Compound; Space group; Functional; Result
CaAuP; P63/mmc; r2SCAN meta-GGA; "field gradient Vzz (Au) 52.5 ×10²¹ V/m²; field gradient's asymmetry (Au) 0.00; quadrupole coupling size (Au) 694 MHz; highest NQR line (Au) 347 MHz"
YIr₃Si₂; P6/mmm, hexagonal; r2SCAN meta-GGA; "field gradient Vzz (Ir) 13.5 ×10²¹ V/m²; field gradient's asymmetry (Ir) 0.29; quadrupole coupling size (Ir) 267 MHz; highest NQR line (Ir) 136 MHz"
PdIrO₄; I4₁md, tetragonal; r2SCAN meta-GGA; "field gradient Vzz (Ir) -20.3 ×10²¹ V/m²; field gradient's asymmetry (Ir) 0.64; quadrupole coupling size (Ir) 400 MHz; highest NQR line (Ir) 214 MHz"
Ba₂PtZn₂; C2/m, monoclinic; r2SCAN meta-GGA; "field gradient Vzz (Pt) 20.9 ×10²¹ V/m²; field gradient's asymmetry (Pt) 0.55"
Ag3IrCl8; C222; r2SCAN+rVV10; "field gradient Vzz (Ir) -6.47 ×10²¹ V/m²; field gradient's asymmetry (Ir) 0.02; quadrupole coupling size (Ir) 128 MHz; highest NQR line (Ir) 63.8 MHz"
Sr₃Au₂Ge₄; C2/m, monoclinic; r2SCAN meta-GGA; "field gradient Vzz (Au) 30.6 ×10²¹ V/m²; field gradient's asymmetry (Au) 0.01; quadrupole coupling size (Au) 404 MHz; highest NQR line (Au) 202 MHz"
CaLaBi; I4/mmm; r2SCAN+rVV10; "field gradient Vzz (Ca) 0.95 ×10²¹ V/m²; field gradient's asymmetry (Ca) 0.56; quadrupole coupling size (Ca) 0.939 MHz; highest NQR line (Ca) 0.195 MHz; field gradient Vzz (La) 0.68 ×10²¹ V/m²; quadrupole coupling size (La) 3.38 MHz"
CaIrPd; Imma, orthorhombic; r2SCAN meta-GGA; "field gradient Vzz (Ir) -15.0 ×10²¹ V/m²; field gradient's asymmetry (Ir) 0.38"
TlHgAuTe₂; P2/c, monoclinic; r2SCAN+rVV10; "field gradient Vzz (Au) -45.3 ×10²¹ V/m²; field gradient's asymmetry (Au) 0.15; quadrupole coupling size (Au) 599 MHz; highest NQR line (Au) 301 MHz"
Y₂PdPt; P4/mmm, tetragonal; r2SCAN meta-GGA; "field gradient Vzz (Pt) 2.13 ×10²¹ V/m²; field gradient's asymmetry (Pt) 0.00"
Ti₂AuN; Cmcm, orthorhombic; r2SCAN meta-GGA; "field gradient Vzz (Au) 20.0 ×10²¹ V/m²; field gradient's asymmetry (Au) 0.06; quadrupole coupling size (Au) 264 MHz; highest NQR line (Au) 132 MHz"
Y₃PtIn₃Sn₂; P6̄2m, hexagonal; r2SCAN meta-GGA; "field gradient Vzz (Pt) -1.88 ×10²¹ V/m²; field gradient's asymmetry (Pt) 0.00"
CaLaAuTe3; Cmcm; r2SCAN+rVV10; "field gradient Vzz (Au) 7.41 ×10²¹ V/m²; field gradient's asymmetry (Au) 0.98; quadrupole coupling size (Au) 97.9 MHz; highest NQR line (Au) 56.2 MHz"
Mg₆AuIn₃; P2₁/m, monoclinic; r2SCAN meta-GGA; "field gradient Vzz (Au) 6.87 ×10²¹ V/m²; field gradient's asymmetry (Au) 0.29; quadrupole coupling size (Au) 90.8 MHz; highest NQR line (Au) 46.1 MHz"
Co₈Au; I4/mmm, tetragonal; r2SCAN meta-GGA; "field gradient Vzz (Au) 2.18 ×10²¹ V/m²; field gradient's asymmetry (Au) 0.00; quadrupole coupling size (Au) 28.9 MHz; highest NQR line (Au) 14.4 MHz"
Sc₅Ni₂Pt; I4/mcm, tetragonal; r2SCAN meta-GGA; "field gradient Vzz (Pt) -7.10 ×10²¹ V/m²; field gradient's asymmetry (Pt) 0.00"
Ba₂SrAs; R3m, rhombohedral; r2SCAN+rVV10; "field gradient Vzz (Sr) 0.57 ×10²¹ V/m²; field gradient's asymmetry (Sr) 0.00; quadrupole coupling size (Sr) 4.19 MHz; highest NQR line (Sr) 0.698 MHz; field gradient Vzz (As) 3.75 ×10²¹ V/m²; field gradient's asymmetry (As) 0.00"
Sr₂RuPt₃Ge₄; P4̄m2, tetragonal; r2SCAN meta-GGA; field gradient Vzz (Ru) -1.47 ×10²¹ V/m²
BaIr2P2; C2/c; r2SCAN meta-GGA; "field gradient Vzz (Ir) 17.2 ×10²¹ V/m²; field gradient's asymmetry (Ir) 0.82"
Y₂ScAl₂; Immm, orthorhombic; r2SCAN meta-GGA; "field gradient Vzz (Y) 4.20 ×10²¹ V/m²; field gradient's asymmetry (Y) 0.12"
BaAu2SnSe4; Ama2; r2SCAN+rVV10; "field gradient Vzz (Au) -29.9 ×10²¹ V/m²; field gradient's asymmetry (Au) 0.66"
Rh3PtZn4; P4/mmm; r2SCAN meta-GGA; "field gradient Vzz (Pt) -4.29 ×10²¹ V/m²; field gradient's asymmetry (Pt) 0.00"
Rb₂PbHgI₆; P1, triclinic; r2SCAN+rVV10; "field gradient Vzz (Hg) 9.77 ×10²¹ V/m²; field gradient's asymmetry (Hg) 0.66; quadrupole coupling size (Hg) 91.4 MHz; highest NQR line (Hg) 48.9 MHz"
Ca₂Pt₃In; R3̄m, rhombohedral; r2SCAN meta-GGA; "field gradient Vzz (Pt) -24.0 ×10²¹ V/m²; field gradient's asymmetry (Pt) 0.47"